{"formula": "polar orthorhombic (Pca21) Hf0.5Zr0.5O2 with Mo on 12.5% of the cation sites and compensating vacancies on 6.25% of the cation sites", "case": "stress-free, one quasi-random Zr14Hf12Mo4O64 cell, single domain, axis 1 the long one and 3 along the polarization as counted from fluorite", "xc": "r²SCAN+rVV10", "remark": "functionals disagree widely", "frozen-ion piezoelectric stress coefficient e33 [C m⁻²]": 0.36, "internal-strain contribution to the piezoelectric constant e33 [C m⁻²]": -1.56}